Computed values

| Formula | Symmetry | Method | Result | experimental value |
|---|---|---|---|---|
| CeCoGe | P4/nmm | DFT-r2SCAN | density 7.68 g cm⁻³; E$_{compound}$ − E$_{competing}$ phases 9 meV per atom; cohesive energy of the solid 4.78 eV/atom; DOS at the Fermi level 1.23 per eV per atom | - |
| Li$_2$RuO$_3$ | C2/m, monoclinic | DFT-r2SCAN | density 5.18 g cm⁻³; E$_{compound}$ − E$_{competing}$ phases -7 meV per atom; cohesive energy of the solid 4.71 eV/atom; DOS at the Fermi level 0.02 per eV per atom | - |
| Zn$_2$V$_4$O$_9$ | C2/c, monoclinic | r2SCAN+U | density 5.13 g cm⁻³; E$_{compound}$ − E$_{competing}$ phases 42 meV per atom | - |
| YAl | Cmcm, orthorhombic | r2SCAN+rVV10 | density 3.91 g cm⁻³; E$_{compound}$ − E$_{competing}$ phases 17 meV per atom; cohesive energy of the solid 4.51 eV/atom; DOS at the Fermi level 0.63 per eV per atom | density 3.921 g/cm³ (X-ray density) |
| Bi2(SeO3)2(SeO4) | C2/c | DFT-r2SCAN | density 6.00 g cm⁻³; E$_{compound}$ − E$_{competing}$ phases -21 meV per atom; cohesive energy of the solid 3.69 eV/atom | - |
| Th2PI2 | P-3m1 | vdW-DF3-opt2 | density 7.73 g cm⁻³; E$_{compound}$ − E$_{competing}$ phases -78 meV per atom; DOS at the Fermi level 0.45 per eV per atom | - |
| NaPd$_2$ | Fd$\bar{3}$m, cubic | DFT-r2SCAN | density 7.37 g cm⁻³; cohesive energy of the solid 3.27 eV/atom; DOS at the Fermi level 0.505 per eV per atom | - |
| LiAg$_3$Mn$_2$O$_6$ | C2/m, monoclinic | r2SCAN+U | density 6.53 g cm⁻³; E$_{compound}$ − E$_{competing}$ phases -68 meV per atom | - |